DFT results

W_Ni substitutional defect in amorphous Ni₅₀Zr₅₀, averaged over sites by DFT-r2SCAN (remark: not checked against measurements; a learned potential made the glass; only 1 site gave a value; sites were chosen for an easy hop of the host's atom) → binding energy to a neighbouring Ni vacancy (positive if they attract) -0.07 eV, barrier to hop into a neighbouring Ni vacancy 0.73 eV